DFT results

monoclinic C$_5$H$_4$CuNS [#15] / r²SCAN+rVV10 / density of states effective mass for electrons 14 m_e / electron effective density of states (Nc) at 300 K 1.3e+21 per cm³ / energy of the next conduction band above the lowest one 0.00 eV / m$_h$* 3.5 m_e / hole DOS mass m$_{dh}$ 2.8 m_e / N$_v$ at 300 K 1.2e+20 per cm³